Calculated properties

Calculations on the H–vacancy complex (H_i–V_Si) in alpha-quartz silicon dioxide (charge state -3) with r2SCAN (remark: such values missed their lab check; an unsure alignment) yield an initial-state O 1s core-level shift ΔE_B with respect to the perfect crystal for the atom at 0.8 Å from the defect centre of -2.41 eV, an initial-state O 1s core-level shift ΔE_B with respect to the perfect crystal for the atom at 2.1 Å from the defect centre of -2.38 eV, an initial-state O 1s core-level shift ΔE_B with respect to the perfect crystal for the atom at 2.5 Å from the defect centre of -3.63 eV, an initial-state O 1s core-level shift ΔE_B with respect to the perfect crystal for the atom at 2.7 Å from the defect centre of -4.77 eV, an initial-state O 1s core-level binding-energy shift relative to the perfect crystal (single atom 2.9 Å from the defect center, lower value of the 2 inequivalent sites at that distance) of -2.16 eV and an initial-state O 1s core-level binding energy shift relative to the pristine crystal for an atom 2.9 Å from the defect center (higher value of 2 inequivalent site types at that distance) of -2.08 eV.
Calculations on the H–Si complex (H_i–Si_Zr) in baddeleyite (zirconium oxide) (charge state +1) with r2SCAN (remark: such values missed their lab check) yield an initial-state O 1s core-level shift ΔE_B with respect to the perfect crystal for the atom at 1.2 Å from the defect centre of 0.65 eV, an initial-state O 1s core-level shift ΔE_B with respect to the perfect crystal for the atom at 1.9 Å from the defect centre of 0.78 eV, an O 1s binding-energy shift from the defect-free crystal in the initial-state approximation (average of 2 atoms 2.2 Å from the defect center) of 0.68 eV, an initial-state O 1s core-level shift ΔE_B with respect to the perfect crystal for the atom at 2.5 Å from the defect centre of -0.29 eV, an initial-state O 1s core-level shift ΔE_B with respect to the perfect crystal for the atom at 2.6 Å from the defect centre of 0.76 eV and an initial-state O 1s core-level shift ΔE_B with respect to the perfect crystal for the atom at 2.7 Å from the defect centre of -0.39 eV.
Calculations on the Si–Al complex (Si_Hf–Al_Hf) in monoclinic hafnium dioxide (charge state -1) with r2SCAN (remark: such values missed their lab check) yield an initial-state O 1s core-level shift ΔE_B with respect to the perfect crystal for the atom at 3.0 Å from the defect centre of 0.27 eV, an initial-state O 1s core-level shift ΔE_B with respect to the perfect crystal for the atom at 3.4 Å from the defect centre of -0.80 eV, an initial-state O 1s core-level shift ΔE_B with respect to the perfect crystal for the atom at 3.5 Å from the defect centre of -0.29 eV, an initial-state O 1s core-level shift ΔE_B with respect to the perfect crystal for the atom at 3.8 Å from the defect centre of -0.96 eV, an initial-state O 1s core-level shift ΔE_B with respect to the perfect crystal for the atom at 4.4 Å from the defect centre of -0.92 eV and an initial-state O 1s core-level shift ΔE_B with respect to the perfect crystal for the atom at 6.0 Å from the defect centre of -0.44 eV.